First-principles data

| crystal | system | functional | remark | Ru 3d5/2 binding energy (referenced to the Fermi level, calibrated to one measured line) [eV] | Ru 3d5/2 CLS relative to the substrate component [eV] | final-state (screening) contribution to the Ru 3d5/2 binding energy shift from the substrate line [eV] |
|---|---|---|---|---|---|---|
| Ru(0001) with 1 ML of H in fcc sites | Ru atom (in a molecule with no bond to the surface; bonded to 10 C) of intact adsorbed Ru(EtCp)2, coverage 0.99 per nm² | r2SCAN ΔSCF on r2SCAN+rVV10 geometries | its lab check passed, but had no case like this; a charge-transfer final state, so the main line may lie higher; less sure for a transition metal in a compound | 279.89 | -0.10 | 1.90 |